Simulation summary

C9H12Cl2N4 [P-1] by r2SCAN+rVV10 → C44 5.7 GPa, C55 6.2 GPa, C66 4.3 GPa, C14 0.8 GPa, C15 -0.7 GPa, C16 -1.0 GPa
Ti₆IrBi₂ [P-62m] by r2SCAN → DOS(EF) (with SOC) 0.44 per eV per atom
SrV₃O₈ [C2/m] by HSE06 → calculated minimum vertical gap between the valence and conduction bands 2.60 eV
beryllium monoxide [P6₃/m] by r2SCAN shifted to the HSE06 gap → threshold energy for direct absorption of 1 per micrometer 8.40 eV, calculated absorption threshold measured from the band-gap energy 0.09 eV, threshold energy for direct absorption of 10 per micrometer 8.79 eV, 589 nm absorption coefficient due to k-conserving transitions 0.00 per μm, ideal solar cell efficiency η (thickness L = 0.5 μm, direct absorption) 0.0 %
Ca₂Ru₂Rh₃B₄ [Fmmm] by r2SCAN → ΔHf -0.58 eV per atom
Nb5AlSb2 [I4/mcm] by r2SCAN → DOS(EF) (with SOC) 0.46 per eV per atom
Ag₅Se₂F₂ [C2/m] by r2SCAN → first-neighbor distance r(Ag–F) 2.21 Å, first-neighbor distance r(Ag–Se) 2.54 Å
Tl₄WF₆ [P4/mnc] by r2SCAN+U → Js 0.14 T, Fermi-level spin polarization -1 %